Calculations on the isolated neutral Sb–Ba diatomic system (lowest electronic state found, positive if the Ba end is positive) with scalar-relativistic r²SCAN yield a dipole moment at R = 1.4 Å of 4.78 D, a dipole moment at R = 1.5 Å of 4.69 D, a dipole moment at R = 1.6 Å of 1.56 D, a dipole moment at R = 1.8 Å of 1.88 D, a dipole moment at R = 2 Å of 2.91 D and a dipole moment at R = 2.2 Å of 5.50 D.
Calculations on an N dangling bond (backed by two Si) near the interface of Si3N4 on the polar faces of Al0.25Ga0.75N (2.7 Å into the amorphous Si3N4 from interface 1, the metal face, (0001), of Al0.25Ga0.75N against Si3N4, total charge 0, reaction: N• + H2 → N-H + H) with HISS (remark: one path at one site in one model; the dangling bond's spin starts on another atom; the released atom ends up bonded, not free; not checked against measurements) yield a ΔE_IS vs. DB⁰ + H2(g) of 0.95 eV, a final-state energy, E_FS, with the bare neutral dangling bond and H2 in the gas phase as the energy zero of -0.83 eV and a reaction energy ΔE_r with non-interacting reactants and non-interacting products of -0.38 eV.
Calculations on the gas-phase dissociation MgCl(NHMe)⁺ → Mg(NHMe)⁺ + Cl with ωB97M-V//ωB97X-D3(BJ) (remark: not checked against measurements) yield a reaction energy for dissociation at 0 K of 3.76 eV.
With PBEsol, we obtain for substitutional aluminum on the silicon site (Al_Si) in zinc blende Ge0.5Si0.5 (ordered model, charge -1) an on-site IFC of Al (isotropic) of 10.7 eV/Å².
Calculations on Rh on Zr's site in monoclinic ZrO2 [P21/c] (net spin 1 μB at charge -2 and 0 μB at charge -3) with r2SCAN (remark: one charge is never the lowest (negative U); the host also self-traps holes; such barriers missed their lab check, and real ones can be far lower) yield a Marcus barrier for valence-band hole capture by the -3 charge state of 1.70 eV.
Calculations on an O atom (bonded to 2 In and 2 Ga; 2.59 Å from the defect) at interstitial H (charge -1; as a hydroxyl; nearest metals Ga at 2.3 Å, Ga at 2.6 Å, Ga at 2.7 Å, In at 2.8 Å and Ga at 3.1 Å) in a-InGaO (In:Ga = 1:2) with r2SCAN (remark: such values missed their lab check; a learned potential made the glass; metals trap two of the electrons, and in HSE06 such forms are almost never as stable as charge +1; includes a lasting rearrangement of the glass) yield an oxygen-17 quadrupolar coupling C_Q of -3.70 MHz and an electric-field-gradient (EFG) asymmetry η of 0.34.
Calculations on a top Hf atom (originally bonded to 4 O and 3 Cl) carrying 1 PEt3 on Cl-covered monoclinic HfO2(-111), 9.2 Cl atoms/nm² (1.31 nm² cell) with r²SCAN+rVV10 (remark: a state may be metastable; includes the strain of a crowded layer) yield a Bader charge on Hf of 2.44 e, a total ligand charge by Bader partitioning of 0.22 e, a Δz(Hf), outward positive of 2.81 Å, a shortest bond distance from the Hf atom to the surface of 2.07 Å and a number of unbroken bonds between the Hf atom and the surface of 3.
With r²SCAN+rVV10, we obtain for wurtzite AlN with Sc on 50% of the cation sites ((0001) film at -1% biaxial strain, one quasi-random Al24Sc24N48 cell, single domain) (remark: not checked against measurements) an effective d33 of a film clamped by its substrate, along the film normal of 24.04 pm/V.
Calculations on the gas-phase reaction BBr3 + HF → BFBr2 + HBr with transition-state theory on ωB97M(2)//PBE0-D3(BJ) (remark: not checked against measurements; the barrier from the reactants' complex may be much higher) yield a log10 of the pseudo-first-order rate constant in s⁻¹ at 100 Pa of co-reactant and 200 °C of -3.7, a log10 of the pseudo-first-order rate constant in s⁻¹ at 100 Pa of co-reactant and 300 °C of -2.5 and a log10 of the pseudo-first-order rate constant in s⁻¹ at 100 Pa of co-reactant and 400 °C of -1.6.
Calculations on an isolated pair of neutral P and Au atoms (lowest electronic state found, head-on collision, by centre-of-mass energy) with scalar-relativistic MP2 (remark: not checked against measurements) yield a distance of closest approach at 1 eV of 1.726 Å, a distance of closest approach at 3 eV of 1.653 Å, a distance of closest approach at 10 eV of 1.501 Å, a distance of closest approach at 30 eV of 1.302 Å, a distance of closest approach at 100 eV of 1.055 Å and a distance of closest approach at 300 eV of 0.829 Å.
With LAK on r²SCAN geometries, we obtain for a Zn atom (bonded to 5 O at 1.97 to 2.12 Å) in non-crystalline In–Ga–Zn oxide with [In]:[Ga]:[Zn] = 1:4:1 (defect-free, quenched sample 2) (remark: such values missed their lab check; a learned potential made the glass) a ⁶⁷Zn NQCC (C_Q) of 14.9 MHz.
Calculations on an isolated pair of neutral Kr and Tc atoms (lowest electronic state found, positive if the Tc end is positive) with scalar-relativistic r²SCAN yield a dipole moment at R = 0.3 Å of -1.87 D, a dipole moment at R = 0.35 Å of -2.31 D, a dipole moment at R = 0.4 Å of 4.48 D, a dipole moment at R = 0.45 Å of -0.17 D, a dipole moment at R = 0.5 Å of -0.54 D and a dipole moment at R = 0.6 Å of -1.53 D.
With r²SCAN+rVV10, we obtain for MoCl5 adsorbed on a full inhibitor layer of tris(dimethylamino)(methyl)silane (bound by SiMe(NMe2)3 → SiC5H15N2* + C2H6N*; 1.3 per nm²), less one molecule per cell, on pristine W(110) (1.48 nm² cell) (remark: not checked against measurements) a molecular E_ads, negative for exothermic adsorption of -6.91 eV.
Calculations on a free-standing (111) nanofilm (thickness 1.76 nm) of rhodium [Fm-3m, #225] (8 atomic layers, with 8 N atoms/nm² adsorbed in an ordered layer on the top face) with r2SCAN (remark: magnetic here, unlike the bulk, perhaps spuriously; the adsorbed layer is unstable against desorbing as molecules) yield an adsorption height of N relative to the highest film atom of 1.07 Å and a shortest N–Rh adsorbate–substrate distance of 1.85 Å.
Calculations on the scandium–carbon complex (Sc_Si–C_i) in 4H-silicon carbide [P63mc, #186] (4H polytype, charge -1, Cs symmetry, local vibrational mode: the 2nd highest of 3, mainly a stretch of Si-C) with r2SCAN (remark: may lie within the host's longitudinal optical band) yield a harmonic isotopic shift Δν relative to ¹²C on ¹³C labeling of the defect's C atom of -13.3 cm-1.
Calculations on BH3 on Mo(110) with 10.7 preadsorbed F atoms per nm² (1.12 nm² cell) with rev-vdW-DF2 (remark: the layer rearranges into a higher form than its reference, and a lower one may exist; the layer has a lower arrangement that the search missed) yield a net atoms-in-molecules (AIM) charge of the adsorbate of -0.63 e, a work function change upon adsorption, ΔΦ of 0.36 eV and an ω_max of the adsorbate (harmonic) of 2470 cm-1.
With r²SCAN+rVV10, we obtain for the reaction SiH3CH3(g) → SiH2CH3* + H* (dissociative adsorption) at the two atoms of one dimer (bare Ge and bare Ge) on otherwise Cl-covered Ge(001) with a (2×1) reconstruction (2.56 nm² cell) a length of the newly formed Si-Ge bond in the product of 2.40 Å and a length of the newly formed H-Ge bond in the product of 1.53 Å.
Calculations on a C atom (in C10H31N5Ta; bonded to 3 H and N; one of 10 alike) of reacted Ta(NMe2)5 (turned into C10H31N5Ta (with H from the slab, on O)) on non-crystalline SiO2 carrying 4.1 OH per nm² of surface (coverage 0.69 per nm²) with r²SCAN on r²SCAN+rVV10 geometries (remark: one small patch, and a learned potential made the glass; the surface is metastable, as it has a lower form; other products may be lower) yield a Bader charge on C in the ground state of 0.39 e, a final-state partial charge on C from Bader analysis, including the charge of the core hole of -0.77 e, a ΔN_Bader of the adsorbate (core-hole state minus ground state, overestimates charge transfer) of 0.07 and a highest minus lowest initial-state C 1s core-level shift (CLS) among like atoms of 0.38 eV.
Calculations on a regular Si atom (as a self-trapping site) near the interface of monoclinic HfO2(001) on amorphous SiO2 (0.6 Å into the amorphous SiO2 from interface 1, at a site bonded to 4 O) with HSE06 (remark: one site in one model; a metastable level; includes a wider rearrangement of the stack; the carrier is trapped on other atoms nearby; this method missed its lab check; includes rebonding) yield an optical level for charge -2 to -1, above the valence-band maximum of monoclinic HfO2 of 2.29 eV, an ionic relaxation energy in charge state -1 after a vertical transition from charge state -2 of 2.46 eV and a mass-weighted displacement ΔQ between charge states -1 and -2 of 17.2 amu^½ Å.
With RPBE on r²SCAN geometries, we obtain for aluminum impurity atoms dissolved in Ta4N3 [I4/mmm, #139] (an ordered alloy, rich limits set by the pure elements or spontaneous vacancies, ignoring other compounds) (remark: not checked against measurements) an equilibrium interstitial diffusion activation energy Q in the Ta-rich limit, measured from its lowest-energy site of 8.07 eV and an equilibrium interstitial diffusion activation energy Q in the N-rich limit, measured from its lowest-energy site of 8.16 eV.
Calculations on oxygen interstitial close to the amorphous Al2O3/amorphous InGa3Zn2O8 interface (2.9 Å into the amorphous Al2O3 from interface 2, bonded to 4 Al at charge +2, bonded to 3 Al at charge -2) with r2SCAN (remark: one site in one model; the same calculation in HSE06 missed its lab check) yield an effective electron correlation energy, U_eff, of the defect in charge state 0 of 1.37 eV and an effective electron correlation energy, U_eff, of the defect in charge state -1 of 0.14 eV.
With RPBE//rev-vdW-DF2, we obtain for Al(CH3CH(CH2)CH3)2Cp adsorbed on Al/Sc-terminated Al3Sc(111) (remark: the same calculation in rev-vdW-DF2 missed its lab check) an energy of formation from gaseous Al(CH3CH(CH2)CH3)2Cp of 0.41 eV and a formation energy relative to Al(s), CH4(g) and H2(g) of 13.27 eV.
Calculations on a free-standing (100) film of 8 cation layers cut from body-centred tetragonal (P42/mnm) GaN (indexed on a 5.5 × 5.5 × 3.2 Å cell, bare) with one-shot HSE06 on r²SCAN+rVV10 orbitals and geometries (remark: this method missed its lab check; the k-mesh can miss a band edge) yield an ionisation energy I from bulk E_v (mean of top and bottom faces) of 6.48 eV.
With HSE06 ΔSCF on r²SCAN geometries, we obtain for an O atom (neighbours Ga at 1.88 Å (which has 4 O), Zn at 2.03 Å (3 O), Zn at 2.06 Å (4 O), Zn at 2.34 Å (5 O); 2.49 Å from the defect) at an O vacancy holding one H (charge +1; as H on metal; the missing O was bonded to 1 Ga and 3 Zn; nearest metals Zn at 1.7 Å, Zn at 1.9 Å, Zn at 2.2 Å, Ga at 2.9 Å and Zn at 2.9 Å) in non-crystalline In–Ga–Zn oxide with [In]:[Ga]:[Zn] = 1:3:6 (remark: not checked against measurements; a learned potential made the glass; without the cell's charged background, about 0.2 eV higher per unit of positive charge) a core-electron binding energy shift ΔCEBE of O 1s from the O mean in the defect-free film of 0.41 eV.
With PBEsol, we obtain for random substitution of tantalum by titanium in ditantalum nitride [P-3m1, #164] (3.0 per 100 lattice sites, or 5% of the Ta sites) a density of states at the Fermi level of 0.38 states/(eV atom).
With PBEsol, we obtain for the Σ51 (551)[1-10] symmetric tilt grain boundary in diamond-cubic C (remark: from thin grains and few k-points, so it can be tenths of an eV off) a topmost occupied level with respect to the bulk VBM of -0.03 eV and a lowest empty level relative to the bulk CBM of -0.66 eV.
Calculations on a Si vacancy with added 4 H near the interface of nitrided SiO2 on 4H-SiC(11-20) (2.2 Å into the 4H-SiC from interface 1) with r2SCAN (remark: one site in one model; the defect moves or rebonds away from this site; not checked against measurements) yield a total detachment energy of 4 H to free atoms at unchanged charge state +2 of 12.45 eV and a binding energy (positive if bound) relative to 4 free H atoms (Fermi level at the VBM of 4H-SiC) of 13.91 eV.
With r2SCAN, we obtain for Si-terminated C54 TiSi2(010) under a thin melt-quenched SiO2 layer (layer of 39 atoms per nm², mean of 2 samples, cut with its top layer 0.72 Å above the next (Ti) layer, 163 Å² surface cell, with a the shortest axis and c the longest) (remark: a learned potential made the layer; the bare face reconstructs in this cell) a mean Si–O bond distance across the interface between added atoms and substrate of 1.70 Å, a mean Ti–O bond distance across the interface between added atoms and substrate of 2.13 Å and a mean Ti–Si bond distance across the interface between added atoms and substrate of 2.83 Å.
With a collision-limit estimate on ωB97M(2)//PBE0-D3(BJ), we obtain for the gas-phase reaction WCl5(NH2Me) → WCl5 + MeNH2 (remark: not checked against measurements; spin-orbit coupling is treated only roughly) a log10(k∞,max/s⁻¹) at 200 °C of 3.3, a log10(k∞,max/s⁻¹) at 300 °C of 5.9 and a log10(k∞,max/s⁻¹) at 400 °C of 7.7.
With r2SCAN, we obtain for an ordered alloy with manganese at a site fraction x = 1/8 on the aluminum sublattice of aluminum nitride [P63mc, #186] (wurtzite structure, neutral Al7MnN8 cell of symmetry P3m1, in tension along [0001], other stresses relaxed) an interatomic distance of the most elongated Al-N neighbor pair at 0% strain in tension of 1.901 Å, an interatomic distance of the most elongated Al-N neighbor pair at 1% strain in tension of 1.909 Å, an interatomic distance of the most elongated Al-N neighbor pair at 2.5% strain in tension of 1.924 Å, an interatomic distance of the most elongated Al-N neighbor pair at 5% strain in tension of 1.955 Å, an interatomic distance of the most elongated Al-N neighbor pair at 7.5% strain in tension of 1.994 Å and an interatomic distance of the most elongated Al-N neighbor pair at 10% strain in tension of 2.042 Å.
Calculations on aqueous Ge-O scission with H3PO4 as the etching species (GeCl3-OGeH3 cluster for GeO2) (3 further explicit waters, etchant at 1 mol/L, associative path) with ωB97M-V/SMD//B3LYP-D4 (remark: this method missed its lab check) yield a free energy of activation ΔG_act (25 °C, max. rise from reactants or any prior minimum) of 57.8 kJ mol⁻¹, a log10 of the per-bond transition state theory rate in s⁻¹ at 25 °C in 1 M etchant of 2.7 and a log10 of the dilute-limit bimolecular TST rate constant per bond in M⁻¹ s⁻¹ at 25 °C of 2.7.
With r²SCAN on HSE06 geometries, we obtain for the fluorine–nitrogen complex (F_O–N_O) in bixbyite indium oxide (charge +1, spin 1/2, about C1 symmetry, nucleus: In with 1 N at 2.11 Å, 4 O at 2.16 to 2.19 Å and 1 F at 2.28 Å, 2.11 Å from the atom with the most spin) a C_Q(¹¹⁵In) of -239 MHz and a Voronoi spin population of the atom of -0.008 electrons.